Simulation summary

Ge2SiP3 (space group Cm, monoclinic); PBE+D3(BJ); heat of formation: -0.05 eV per atom
ordered HfNCl0.5Br0.5 (space group R3m, rhombohedral), 2D slab, 1L nanosheet; PBE+D3(BJ); calculated electronic band gap: 2.20 eV
ScB7N8 (space group Cm, monoclinic), neutral vacancy on the N sublattice (VN) (site 4 of 8), 48 atoms per supercell, pure elements as reference; GGA-PBE (remark: doubtful: it includes the strain energy of another functional's geometry); formation energy: 5.75 eV
Mg4HfTiO8 (space group C2/m), neutral Ti-on-Mg antisite (4-fold site), 28-atom cell; GGA-PBEsol (remark: doubtful: the moment doesn't fit the electron count, so bands are partly filled on this k-mesh); net μ_spin per cell: 0.894 μ_B; largest atomic spin magnetic moment: 0.480 μ_B
WZ AlAs; r²SCAN; lattice parameter a: 4.005 angstrom; lattice constant c: 6.587 angstrom
PbNa2O2 (space group P212121, orthorhombic), (010) surface, thickness t = 10.1 Å; GGA-PBEsol; VBM depth below vacuum: 4.00 eV
NiPd (space group R-3m), (11-20) surface, 5.3 Å film; MEAM (force field); surface energy γ: 1.66 J m-2
MoNbCN (space group P3m1, trigonal), Sb substituting for Nb (SbNb), 1 out of 9; GGA-PBE; ΔE_sub: 5.43 eV